{"compound": "YScAl4N6", "space_group": "Cm", "system": "-0.75% biaxial strain in the (001) plane", "method": "SCAN", "hole mass (harmonic mean over directions) [m_e]": 0.508}
{"compound": "CdZnS2", "space_group": "P3m1", "method": "PBE+D3(BJ)", "hole mass (harmonic mean over directions) [m_e]": 0.470}
{"compound": "bütschliite CaK2C2O6", "method": "DFT-LDA", "hole mass (harmonic mean over directions) [m_e]": 2.014}
{"compound": "trigonal ordered Sn0.25Ge0.25Si0.5S2", "space_group": "P3, No. 143", "method": "DFT (PBE)", "hole mass (harmonic mean over directions) [m_e]": 1.157}